Computed values

At the r2SCAN level, a Ga atom (bonded to 4 O; to 5 O without the defect; 2.53 Å from the defect) at an O vacancy (charge +2; the missing O was bonded to 1 In, 2 Ga and 1 Zn; nearest metals In at 2.2 Å, Zn at 2.4 Å, Ga at 2.5 Å, Ga at 2.8 Å and In at 3.1 Å) in amorphous InGaZnO4 (cooled at 3 K/ps) (remark: not checked against measurements; a learned potential made the glass; without the cell's charged background, about 0.2 eV higher per unit of positive charge; with the core hole its sign may differ) shows an initial-state Ga 1s binding-energy shift (relative to its element's mean in the defect-free film) of -0.12 eV and an initial-state Ga 1s binding-energy shift (relative to the same atom without the defect) of -0.01 eV.